Relaxed structures from a DFT study of these cases:
- C on O's site with added H near the interface of amorphous HfO2 on amorphous InGaZn4O7
- C on O's site near the interface of amorphous HfO2 on amorphous InGaZn4O7

They can include metastable forms and reference structures, such as a clean host or a free molecule. Learned potentials proposed many of the starting structures, and made any amorphous part.

A periodic cell (CGa11Hf40In11O156Zn44, charge +3, net moment 1 μB), relaxed in r2SCAN:
263
Lattice="11 0 0 0 11 0 0 0 26.5684" pbc="T T T"
O 4.461 8.556 0.084
O 0.001 7.084 0.533
O 3.014 6.416 0.62
In 1.437 2.522 0.825
O 9.753 9.46 0.836
O 6.817 8.939 0.9
Zn 0.152 10.781 1.02
Zn 7.361 7.075 1.096
O 1.939 9.975 1.159
O 6.195 5.514 1.262
Zn 2.896 8.346 1.32
Zn 5.896 1.781 1.442
O 5.202 10.96 1.444
O 1.324 4.473 1.497
In 8.031 10.485 1.577
Zn 4.438 5.92 1.946
Zn 3.339 0.069 2.031
O 10.838 1.538 2.006
Zn 10.198 7.911 2.165
O 7.783 1.43 2.268
O 2.595 1.833 2.45
O 5.314 3.263 2.517
Zn 5.568 9.177 2.474
O 8.903 4.097 2.604
Zn 6.92 4.295 2.62
O 8.447 7.262 2.742
Ga 9.284 2.335 2.769
O 4.27 7.811 2.764
Zn 1.445 5.166 3.261
O 3.423 5.466 3.631
O 0.117 6.535 3.625
O 7.051 9.971 3.57
Zn 0.963 1.827 3.688
In 3.689 3.203 3.732
O 10.282 9.206 3.884
O 4.002 10.569 3.88
In 9.034 5.695 4.029
Zn 5.782 0.256 4.372
Ga 3.619 7.193 4.41
O 9.937 1.88 4.526
O 1.685 3.494 4.481
O 7.072 4.842 4.516
Zn 8.255 8.751 4.475
O 2.19 8.428 4.588
Ga 0.409 7.969 4.76
Zn 10.145 10.941 4.772
O 4.979 2.071 5.03
O 1.272 0.379 5.135
Ga 2.749 10.139 5.101
Zn 6.335 3.369 5.458
O 8.158 7.186 5.605
O 9.982 4.958 5.803
O 4.871 7.369 5.777
Zn 6.49 6.18 5.855
Zn 0.991 4.635 5.972
Zn 9.509 3.086 6.107
O 8.892 10.308 6.123
O 2.152 6.058 6.408
O 6.056 10.907 6.377
O 10.942 7.925 6.518
Ga 1.097 1.503 6.643
Zn 4.572 1.275 6.743
O 7.735 2.442 6.718
Zn 5.367 9.06 6.725
O 5.428 4.686 6.81
O 3.505 9.918 6.778
Ga 7.75 0.527 6.898
O 0.353 3.114 7.133
Zn 3.937 5.876 7.056
In 9.378 6.526 7.217
O 2.735 1.354 7.498
Zn 10.287 9.552 7.453
O 10.838 0.493 7.614
Zn 1.463 7.302 7.839
O 7.764 5.469 8.155
Ga 2.625 10.561 8.34
In 6.575 3.706 8.377
O 6.293 8.385 8.379
O 5.131 2.136 8.456
O 1.326 9.217 8.564
O 3.387 6.997 8.71
O 9.263 8.277 8.697
O 7.735 0.348 8.751
O 10.866 6.068 8.786
Zn 0.445 4.21 8.937
Zn 5.721 0.566 9.338
Ga 0.002 1.215 9.274
Zn 3.207 2.381 9.254
Zn 4.551 8.408 9.359
O 4.115 10.312 9.536
O 2.267 4.019 9.62
In 6.803 6.487 9.683
In 7.665 9.429 9.689
O 1.741 0.653 9.801
O 10.481 2.812 9.991
O 5.396 4.878 9.962
Ga 9.974 7.216 10.139
In 3.44 5.577 10.218
O 7.338 3.185 10.466
In 0.761 9.726 10.538
O 10.163 0.116 10.583
Zn 8.004 1.375 10.604
O 8.578 6.172 10.949
O 5.678 7.805 10.868
O 6.587 0.011 11.007
O 0.494 7.725 11.046
O 4.019 2.05 11.099
O 8.868 8.741 11.269
Zn 5.541 3.384 11.35
Zn 8.529 4.319 11.536
In 3.848 10.909 11.61
Zn 10.557 1.942 11.764
C 10.706 4.533 12.033
O 0.719 5.03 12.076
O 3.522 6.482 12.128
O 2.118 9.785 12.142
Zn 1.982 7.738 12.302
Zn 9.272 10.39 12.317
Zn 2.688 2.37 12.442
O 8.82 1.534 12.451
Ga 5.042 7.789 12.622
Zn 8.346 7.556 12.695
O 4.951 9.67 12.885
O 0.943 1.738 12.981
Zn 6.479 10.99 12.987
O 5.111 4.087 13.155
O 8.201 4.233 13.513
O 6.616 7.106 13.468
O 3.728 0.907 13.621
Zn 3.54 5.205 13.726
O 7.864 9.882 13.651
O 10.493 9.96 13.778
Zn 1.327 10.695 13.831
O 6.497 1.768 13.905
Zn 6.487 5.162 13.909
Ga 8.258 2.401 14.066
O 2.702 3.345 14.132
O 9.479 6.837 14.142
O 1.537 7.287 14.069
O 4.368 7.635 14.423
Zn 10.876 8.174 14.456
Hf 4.726 2.417 14.665
Zn 4.192 10.296 14.722
Hf 0.83 2.554 14.939
O 10.755 4.317 14.87
Zn 0.988 5.686 15.117
O 9.689 1.792 15.177
O 2.401 9.634 15.254
Hf 8.884 10.125 15.327
Hf 9.039 5.324 15.385
O 2.901 5.593 15.548
Hf 6.212 7.806 15.528
O 1.12 0.749 15.586
O 7.01 5.857 15.792
Hf 2.834 7.702 15.814
O 4.947 3.993 15.991
O 8.014 8.518 16.021
O 5.53 9.698 16.006
O 8.044 3.571 16.076
O 7.695 0.473 16.251
O 4.821 1.285 16.281
O 10.559 9.325 16.312
O 0.921 7.105 16.468
O 1.686 3.219 16.72
O 4.818 7.186 16.925
Hf 1.34 10.381 17.061
Hf 8.839 1.947 17.201
Hf 3.261 4.445 17.203
O 9.629 5.91 17.249
Hf 5.945 0.145 17.432
Hf 6.551 4.455 17.391
O 2.649 8.814 17.632
Hf 10.468 7.73 17.691
O 10.408 0.746 17.939
O 2.155 0.769 18.168
O 10.153 3.323 18.158
O 7.355 2.831 18.326
O 2.899 6.072 18.356
Hf 0.927 2.251 18.525
O 4.859 4.154 18.49
Hf 4.099 7.842 18.649
O 7.716 0.339 18.726
O 7.487 5.641 18.744
O 0.269 9.437 18.738
O 5.003 9.784 18.746
O 8.796 8.529 18.757
O 5.232 1.434 19.183
O 2.337 3.694 19.171
Hf 9.316 4.897 19.248
O 0.476 6.958 19.375
Hf 9.452 10.449 19.508
O 5.681 7.351 19.855
Hf 4.234 3.112 20.126
Hf 1.851 5.533 20.142
Hf 7.711 7.677 20.236
Hf 7.257 1.873 20.281
Hf 1.157 8.727 20.424
Hf 4.473 10.871 20.396
O 0.703 1.911 20.508
O 8.58 3.57 20.519
O 2.945 7.502 20.502
O 2.518 10.217 20.471
O 10.947 4.62 20.638
O 9.103 1.08 20.661
O 9.029 6.353 20.831
O 5.946 3.303 21.093
O 8.506 9.428 21.129
O 10.985 10.302 21.073
O 3.449 1.518 21.171
O 3.596 4.87 21.162
O 6.277 0.376 21.303
Hf 10.085 2.627 21.584
Hf 4.825 7.332 21.733
Hf 1.683 0.597 21.844
O 4.767 9.399 21.819
O 0.014 7.921 22.06
O 6.81 7.975 22.147
O 1.463 5.891 22.261
Hf 10.244 5.849 22.45
O 7.913 2.386 22.641
O 5.855 5.813 22.611
Hf 9.955 9.783 22.836
Hf 6.574 10.023 22.765
O 10.905 1.109 22.898
O 1.835 3.194 22.928
Hf 6.652 3.981 22.934
O 1.758 9.629 22.969
Hf 3.042 4.623 23.147
O 10.385 3.893 23.163
O 3.607 7.193 23.329
O 8.357 5.429 23.375
Hf 1.577 7.636 23.496
O 8.342 10.806 23.478
O 4.715 3.428 23.598
O 2.366 0.924 23.802
O 8.91 8.195 23.751
O 5.804 0.489 24.149
Hf 7.191 7.012 24.078
Hf 0.642 2.39 24.46
O 10.985 6.638 24.462
O 6.068 8.787 24.473
Hf 7.847 1.433 24.633
O 10.867 9.597 24.699
Hf 4.116 1.848 24.836
O 2.488 5.631 24.831
O 7.295 3.521 24.922
Zn 9.249 4.059 24.895
O 9.635 2.02 25.05
Hf 1.919 10.364 25.087
O 5.662 6.028 25.198
O 2.204 8.326 25.291
Hf 3.991 7.086 25.446
O 2.495 2.858 25.585
Hf 9.894 8.053 25.646
O 0.085 4.015 25.744
O 3.762 10.984 25.71
O 8.229 6.958 25.891
O 0.861 0.862 26.028
Hf 5.637 10.119 26.045
O 7.388 0.279 26.248
Zn 5.999 4.341 26.223
O 5.247 2.522 26.305
Hf 1.148 5.609 26.408

A periodic cell (CGa11Hf40In11O156Zn44, charge +4), relaxed in r2SCAN:
263
Lattice="11 0 0 0 11 0 0 0 26.5684" pbc="T T T"
O 4.446 8.533 0.102
O 0.005 7.078 0.534
O 3.014 6.394 0.605
In 1.415 2.515 0.819
O 9.743 9.449 0.831
O 6.799 8.928 0.914
Zn 0.147 10.764 1.008
Zn 7.355 7.07 1.079
O 1.909 9.945 1.221
O 6.191 5.514 1.269
Zn 2.861 8.316 1.298
Zn 5.891 1.776 1.445
O 1.323 4.466 1.494
O 5.195 10.955 1.469
In 8.019 10.476 1.561
Zn 4.426 5.912 1.937
Zn 3.323 0.048 2.027
O 10.822 1.523 2.004
Zn 10.192 7.9 2.153
O 7.771 1.413 2.272
O 2.581 1.818 2.439
O 5.312 3.258 2.528
Zn 5.549 9.16 2.473
O 8.896 4.082 2.611
Zn 6.915 4.296 2.619
O 8.441 7.247 2.744
Ga 9.273 2.318 2.766
O 4.252 7.798 2.764
Zn 1.434 5.158 3.251
O 3.408 5.455 3.638
O 0.101 6.512 3.647
O 7.037 9.956 3.569
Zn 0.951 1.797 3.676
In 3.667 3.19 3.709
O 10.26 9.181 3.894
O 3.984 10.544 3.885
In 9.027 5.675 4.03
Zn 5.766 0.236 4.356
Ga 3.614 7.184 4.4
Zn 8.226 8.696 4.417
O 9.913 1.852 4.528
O 1.666 3.471 4.465
O 7.071 4.821 4.527
O 2.169 8.394 4.631
Ga 0.381 7.95 4.775
Zn 10.094 10.915 4.765
O 4.953 2.046 5.007
O 1.246 0.345 5.122
Ga 2.727 10.115 5.095
Zn 6.308 3.338 5.419
O 8.14 7.173 5.604
O 9.95 4.94 5.82
O 4.854 7.349 5.783
Zn 6.478 6.157 5.865
Zn 0.96 4.595 5.95
Zn 9.472 3.063 6.096
O 8.858 10.298 6.139
O 2.103 6.015 6.433
O 6.036 10.896 6.376
O 10.9 7.913 6.54
Ga 1.053 1.456 6.626
Zn 4.521 1.243 6.704
O 7.7 2.423 6.717
Zn 5.371 9.047 6.698
O 5.381 4.66 6.773
O 3.507 9.913 6.768
Ga 7.72 0.513 6.912
Zn 3.899 5.849 7.035
O 0.317 3.068 7.094
In 9.345 6.511 7.219
O 2.691 1.329 7.478
Zn 10.201 9.521 7.462
O 10.812 0.43 7.61
Zn 1.447 7.299 7.816
O 7.694 5.502 8.123
In 6.502 3.712 8.34
Ga 2.632 10.549 8.327
O 5.067 2.125 8.398
O 6.282 8.381 8.361
O 1.358 9.184 8.57
O 3.362 6.995 8.688
O 7.719 0.316 8.775
O 10.846 6.046 8.789
O 9.22 8.263 8.78
Zn 0.442 4.181 8.893
Zn 3.177 2.355 9.24
Zn 5.71 0.604 9.302
Ga 10.976 1.162 9.254
Zn 4.529 8.397 9.303
O 4.128 10.306 9.525
O 2.274 4.024 9.558
In 6.796 6.456 9.719
In 7.574 9.407 9.743
O 1.724 0.63 9.776
O 10.543 2.782 9.923
O 5.335 4.924 9.935
Ga 9.963 7.14 10.139
In 3.394 5.588 10.202
O 7.186 3.175 10.316
In 0.86 9.73 10.532
O 10.18 0.084 10.641
Zn 7.96 1.409 10.597
O 5.671 7.839 10.832
O 6.514 0.052 11.015
O 8.583 6.052 10.956
O 4.006 2.015 11.071
O 0.387 7.78 11.11
Zn 5.497 3.395 11.321
O 8.619 8.657 11.392
Zn 8.502 4.183 11.608
In 4.027 10.869 11.634
Zn 10.662 1.945 11.714
O 8.864 2.301 12.12
C 10.857 4.657 12.117
O 0.922 5.032 12.086
O 3.498 6.514 12.089
O 2.263 9.732 12.095
Zn 9.445 10.137 12.248
Zn 1.932 7.734 12.332
Zn 2.703 2.29 12.439
Ga 5.049 7.744 12.591
Zn 8.373 7.269 12.725
O 0.964 1.639 12.983
O 5.127 9.639 12.978
Zn 6.547 10.961 13.039
O 5.039 4.109 13.1
O 6.571 6.97 13.407
O 8.359 0.14 13.494
O 3.749 0.862 13.603
O 8.148 4.233 13.683
Zn 3.503 5.213 13.7
O 10.621 9.837 13.737
O 6.439 1.858 13.821
Zn 1.431 10.632 13.8
Ga 8.283 2.239 13.92
Zn 6.425 5.069 14.026
O 2.698 3.305 14.107
O 1.546 7.267 14.092
O 9.537 6.711 14.159
O 4.378 7.611 14.402
Hf 4.72 2.449 14.647
Zn 10.835 8.098 14.584
Zn 4.229 10.363 14.822
Hf 0.839 2.505 14.932
O 10.799 4.27 14.899
Zn 0.984 5.671 15.145
O 7.922 8.845 15.107
O 9.66 1.824 15.202
O 2.445 9.627 15.264
Hf 9.078 10.394 15.254
Hf 9.05 5.214 15.406
Hf 6.199 7.833 15.417
O 2.904 5.574 15.535
O 1.028 0.673 15.558
Hf 2.843 7.686 15.823
O 5.021 4.042 15.948
O 7.075 5.988 15.868
O 5.549 9.679 16.07
O 4.828 1.275 16.248
O 7.71 0.487 16.31
O 7.992 3.606 16.262
O 10.473 9.277 16.34
O 0.911 7.12 16.472
O 1.746 3.17 16.68
O 4.813 7.194 16.906
Hf 1.313 10.346 17.067
Hf 3.294 4.445 17.191
Hf 8.811 1.986 17.327
O 9.629 5.881 17.299
Hf 5.961 0.168 17.439
Hf 6.577 4.6 17.44
O 2.636 8.801 17.637
Hf 10.481 7.665 17.77
O 10.437 0.747 17.896
O 2.195 0.728 18.104
O 10.207 3.297 18.233
O 2.907 6.069 18.327
Hf 0.992 2.232 18.477
O 4.893 4.158 18.464
O 7.606 3.174 18.626
Hf 4.109 7.854 18.636
O 8.734 8.584 18.628
O 7.778 0.553 18.74
O 5.037 9.795 18.734
O 7.469 5.829 18.799
O 0.258 9.44 18.762
O 2.383 3.69 19.119
O 5.283 1.469 19.161
Hf 9.145 4.748 19.311
O 0.542 6.998 19.411
Hf 9.496 10.482 19.515
O 5.672 7.393 19.857
Hf 4.262 3.114 20.114
Hf 1.863 5.528 20.12
Hf 7.725 7.673 20.163
Hf 1.194 8.739 20.445
O 2.562 10.225 20.438
Hf 4.513 10.882 20.371
O 0.864 1.878 20.457
Hf 7.316 1.927 20.458
O 2.974 7.496 20.497
O 10.973 4.598 20.583
O 9.214 1.17 20.675
O 9.064 6.362 20.783
O 8.622 3.647 20.895
O 8.642 9.39 21.045
O 5.947 3.385 21.084
O 0.036 10.329 21.085
O 3.524 1.515 21.185
O 3.58 4.846 21.152
O 6.336 0.302 21.251
Hf 10.33 2.665 21.542
Hf 4.837 7.374 21.732
O 4.723 9.435 21.848
Hf 1.758 0.57 21.856
O 0.031 7.925 22.068
O 6.832 8.044 22.117
O 1.447 5.878 22.246
Hf 10.225 5.844 22.429
O 5.875 5.859 22.595
O 7.597 2.226 22.69
Hf 9.937 9.762 22.802
Hf 6.484 10.046 22.824
O 10.967 1.134 22.872
O 1.808 3.173 22.884
Hf 6.649 4.004 22.959
O 1.816 9.614 22.956
Hf 3.02 4.612 23.127
O 10.4 3.895 23.173
O 3.603 7.169 23.316
O 8.356 5.424 23.383
Hf 1.578 7.617 23.498
O 8.311 10.754 23.47
O 4.702 3.451 23.618
O 8.935 8.156 23.722
O 2.405 0.92 23.81
Hf 7.196 7.025 24.046
O 5.741 0.453 24.188
Hf 0.64 2.384 24.461
O 10.99 6.617 24.472
O 6.01 8.75 24.488
Hf 7.825 1.419 24.626
O 10.88 9.581 24.667
O 2.481 5.629 24.816
Hf 4.11 1.858 24.859
O 7.326 3.522 24.942
Zn 9.256 4.053 24.9
O 9.631 1.99 24.992
Hf 1.922 10.354 25.065
O 5.675 6.01 25.184
O 2.216 8.323 25.289
Hf 4.007 7.074 25.427
O 2.482 2.869 25.58
Hf 9.903 8.042 25.628
O 0.07 3.99 25.765
O 3.731 10.998 25.773
O 8.221 6.985 25.88
O 0.859 0.847 26.023
Hf 5.599 10.106 26.072
O 7.356 0.261 26.245
Zn 6.014 4.345 26.222
O 5.258 2.528 26.316
Hf 1.145 5.599 26.395

A periodic cell (CGa11Hf40In11O156Zn44, charge +3, net moment 1 μB), relaxed in r2SCAN:
263
Lattice="11 0 0 0 11 0 0 0 26.5684" pbc="T T T"
O 4.443 8.533 0.084
O 0 7.08 0.533
O 3.011 6.39 0.6
In 1.407 2.524 0.819
O 9.737 9.449 0.83
O 6.79 8.922 0.915
Zn 0.129 10.775 1.012
Zn 7.354 7.066 1.084
O 1.919 9.957 1.111
O 6.185 5.514 1.26
Zn 2.872 8.321 1.303
Zn 5.888 1.772 1.444
O 1.312 4.473 1.49
O 5.196 10.95 1.457
In 8.011 10.465 1.578
Zn 4.422 5.903 1.94
Zn 3.319 0.053 2.002
O 10.813 1.526 1.998
Zn 10.179 7.895 2.16
O 7.762 1.411 2.267
O 2.572 1.813 2.429
O 5.287 3.267 2.49
Zn 5.54 9.153 2.485
O 8.884 4.081 2.599
Zn 6.901 4.288 2.614
O 8.43 7.246 2.738
Ga 9.261 2.318 2.77
O 4.232 7.794 2.759
Zn 1.42 5.156 3.255
O 3.4 5.446 3.619
O 0.089 6.517 3.629
O 7.026 9.952 3.572
Zn 0.941 1.801 3.676
In 3.663 3.189 3.707
O 10.251 9.185 3.884
O 3.972 10.55 3.859
In 9.012 5.678 4.027
Zn 5.755 0.238 4.358
Ga 3.582 7.168 4.406
O 9.907 1.854 4.523
O 1.66 3.474 4.455
O 7.056 4.822 4.511
Zn 8.226 8.728 4.47
O 2.151 8.407 4.578
Ga 0.372 7.951 4.766
Zn 10.103 10.917 4.777
O 4.961 2.053 4.99
O 1.235 0.346 5.11
Ga 2.72 10.116 5.077
Zn 6.321 3.34 5.435
O 8.134 7.168 5.602
O 9.951 4.943 5.807
O 4.846 7.348 5.761
Zn 0.965 4.61 5.948
Zn 6.465 6.162 5.85
Zn 9.476 3.067 6.103
O 8.851 10.273 6.129
O 2.123 6.047 6.363
O 6.027 10.899 6.374
O 10.899 7.909 6.529
Ga 1.053 1.463 6.619
Zn 4.529 1.272 6.7
O 7.706 2.413 6.709
Zn 5.355 9.042 6.699
O 3.488 9.884 6.746
O 5.387 4.664 6.771
Ga 7.722 0.501 6.908
Zn 3.904 5.857 7.037
O 0.326 3.082 7.086
In 9.343 6.507 7.22
O 2.696 1.321 7.453
Zn 10.221 9.518 7.477
O 10.788 0.451 7.59
Zn 1.446 7.295 7.801
O 7.717 5.48 8.136
In 6.504 3.709 8.346
O 6.271 8.366 8.349
Ga 2.63 10.544 8.304
O 5.062 2.127 8.405
O 1.332 9.198 8.55
O 3.34 6.988 8.677
O 7.716 0.305 8.774
O 10.866 6.052 8.78
O 9.229 8.26 8.779
Zn 0.44 4.18 8.894
Ga 10.965 1.167 9.243
Zn 3.166 2.342 9.245
Zn 5.707 0.573 9.264
Zn 4.524 8.383 9.302
O 4.117 10.299 9.507
O 2.266 4.013 9.557
O 1.721 0.646 9.75
In 6.802 6.45 9.721
In 7.567 9.388 9.742
O 10.523 2.786 9.919
O 5.331 4.924 9.939
Ga 9.981 7.14 10.136
In 3.385 5.584 10.201
O 7.185 3.178 10.327
In 0.877 9.74 10.527
O 10.193 0.092 10.648
Zn 7.943 1.406 10.593
O 5.668 7.848 10.837
O 6.485 0.063 11.018
O 8.608 6.046 10.97
O 3.998 2.017 11.083
O 0.399 7.79 11.113
Zn 5.482 3.396 11.313
O 8.624 8.659 11.401
Zn 8.507 4.17 11.59
In 4.055 10.871 11.623
Zn 10.66 1.943 11.705
O 8.86 2.292 12.126
C 10.86 4.625 12.134
O 0.904 5.055 12.099
O 3.507 6.505 12.107
O 2.275 9.749 12.101
Zn 9.454 10.139 12.245
Zn 1.95 7.738 12.324
Zn 2.698 2.286 12.446
Ga 5.05 7.746 12.593
Zn 8.381 7.256 12.713
O 0.954 1.648 12.992
O 5.138 9.642 12.994
Zn 6.557 10.97 13.034
O 5.049 4.096 13.118
O 6.576 6.978 13.418
O 8.366 0.133 13.504
O 3.754 0.866 13.625
O 8.162 4.234 13.695
Zn 3.502 5.199 13.694
O 10.625 9.848 13.748
O 6.45 1.854 13.849
Zn 1.439 10.637 13.796
Ga 8.29 2.241 13.924
Zn 6.436 5.073 14.008
O 2.696 3.305 14.118
O 1.549 7.28 14.093
O 9.537 6.717 14.173
O 4.382 7.628 14.414
Zn 10.837 8.105 14.574
Hf 4.726 2.445 14.654
Zn 4.235 10.334 14.796
Hf 0.84 2.507 14.936
O 10.803 4.274 14.918
Zn 0.988 5.679 15.131
O 7.929 8.845 15.143
O 9.661 1.828 15.216
O 2.443 9.629 15.273
Hf 9.084 10.396 15.261
Hf 9.051 5.216 15.411
Hf 6.205 7.835 15.424
O 2.906 5.576 15.536
O 1.029 0.676 15.567
Hf 2.846 7.686 15.823
O 7.078 5.989 15.877
O 5.018 4.048 15.962
O 5.544 9.684 16.078
O 7.714 0.487 16.32
O 4.844 1.301 16.278
O 7.993 3.61 16.275
O 10.482 9.278 16.348
O 0.914 7.113 16.478
O 1.748 3.168 16.69
O 4.819 7.192 16.914
Hf 1.317 10.344 17.067
Hf 3.296 4.444 17.19
Hf 8.81 1.986 17.332
O 9.63 5.882 17.315
Hf 5.962 0.169 17.44
Hf 6.572 4.601 17.439
O 2.637 8.798 17.642
Hf 10.489 7.665 17.772
O 10.436 0.747 17.906
O 2.197 0.724 18.112
O 10.209 3.294 18.242
O 2.911 6.068 18.332
Hf 0.995 2.229 18.481
O 4.892 4.16 18.474
O 7.606 3.176 18.634
Hf 4.111 7.855 18.639
O 8.739 8.588 18.638
O 7.779 0.555 18.749
O 5.035 9.796 18.743
O 7.464 5.83 18.804
O 0.262 9.44 18.769
O 2.384 3.688 19.127
O 5.285 1.47 19.177
Hf 9.142 4.749 19.308
O 0.549 7 19.416
Hf 9.496 10.482 19.52
O 5.673 7.393 19.861
Hf 4.263 3.111 20.117
Hf 1.867 5.528 20.12
Hf 7.725 7.673 20.165
O 2.565 10.225 20.448
Hf 4.517 10.881 20.382
O 0.869 1.875 20.463
Hf 7.317 1.931 20.462
O 2.977 7.497 20.503
Hf 1.196 8.74 20.452
O 10.975 4.598 20.584
O 9.216 1.174 20.678
O 9.068 6.364 20.777
O 8.625 3.652 20.902
O 5.948 3.389 21.086
O 8.63 9.402 21.058
O 0.034 10.329 21.087
O 3.528 1.512 21.201
O 3.581 4.846 21.156
O 6.343 0.303 21.255
Hf 10.334 2.665 21.541
Hf 4.837 7.376 21.737
Hf 1.761 0.565 21.87
O 4.736 9.435 21.856
O 0.023 7.922 22.069
O 6.838 8.033 22.115
O 1.449 5.877 22.246
Hf 10.229 5.841 22.422
O 5.871 5.859 22.596
O 7.594 2.229 22.693
Hf 9.95 9.77 22.814
Hf 6.517 10.039 22.816
O 10.964 1.131 22.873
O 1.814 3.161 22.885
Hf 6.654 4.009 22.958
O 1.807 9.606 22.954
Hf 3.02 4.607 23.128
O 10.404 3.894 23.173
O 3.602 7.171 23.32
O 8.361 5.431 23.373
Hf 1.576 7.618 23.498
O 8.328 10.771 23.475
O 4.705 3.451 23.614
O 8.927 8.175 23.734
O 2.391 0.905 23.829
Hf 7.199 7.024 24.051
O 5.756 0.446 24.18
Hf 0.642 2.374 24.465
O 10.984 6.619 24.468
O 6.03 8.752 24.482
Hf 7.819 1.424 24.634
O 10.883 9.585 24.679
Hf 4.114 1.853 24.849
O 2.477 5.62 24.812
O 7.335 3.535 24.941
Zn 9.265 4.053 24.901
O 9.629 1.993 24.991
Hf 1.926 10.346 25.118
O 5.673 6.007 25.18
O 2.206 8.306 25.293
Hf 4.002 7.064 25.429
O 2.492 2.862 25.582
Hf 9.898 8.046 25.634
O 3.749 0 25.765
O 0.078 3.989 25.761
O 8.221 6.977 25.88
O 0.849 0.858 26.026
Hf 5.612 10.102 26.067
O 7.37 0.249 26.245
Zn 6.018 4.341 26.224
O 5.281 2.513 26.293
Hf 1.143 5.606 26.395
